formula  system  theory  remark  net s spin on the atom (in its PAW sphere) [electrons]  net p spin on the atom (in its PAW sphere) [electrons]
amorphous InGaZnO4 of low density (5.53 g/cm³)  O atom (neighbours Zn at 1.87 Å (which has 4 O), In at 2.05 Å (4 O), In at 2.10 Å (3 O); 2.97 Å from the defect) at an O vacancy holding one H (charge 0; as H on metal; the missing O was bonded to 1 In, 1 Ga and 2 Zn; nearest metals Ga at 1.9 Å, Zn at 2.0 Å, In at 2.2 Å, Zn at 2.7 Å and Ga at 3.5 Å)  HSE06 on r²SCAN geometries  a learned potential made the glass; it may ionize in a larger cell; this form is never the stable one in HSE06  0.007  0.049